Computed values

crystal & system & functional & remark & log10(k$_{1}$/s⁻¹), forward step, T = 200 °C & log10(k$_{1}$/s⁻¹), forward step, T = 300 °C & log10(k$_{1}$/s⁻¹), forward step, T = 400 °C & log10 of the backward rate constant in site⁻¹ s⁻¹ at 300 °C and unit coverages \\
\hline
HCOOH(ads) → COOH(ads) + H(ads) on Ir(111) at a PF$_{3}$ precoverage of 2.9 nm⁻² & slab cell with a surface area of 1.03 nm² & harmonic transition-state theory on RPBE//rev-vdW-DF2 & - & 5.2 & 6.4 & 7.3 & 0.7 \\
dissociation of adsorbed SiHC(CH3)(NCH3)2 into adsorbed SiC(CH3)(NCH3)2 and H on Co(0001) & - & harmonic transition-state theory on r2SCAN+rVV10//rev-vdW-DF2 & the same calculation in rev-vdW-DF2 missed its lab check on barriers; its magnetic state may differ from rev-vdW-DF2's & 12.2 & 12.4 & 12.5 & 4.3 \\